First-principles data

We ran PBEsol on HSE06 geometries on the Ti_Hf-Zr_Hf associate in HfO2 (space group #29) (charge -1, spin 1/2, about C1 symmetry, nucleus: Hf with 7 O at 2.05 to 2.26 Å, 3.54 Å from the atom with the most spin) (remark: the electron may be partly the host's own) and found that its Voronoi atomic spin population ρ is 0.001 electrons.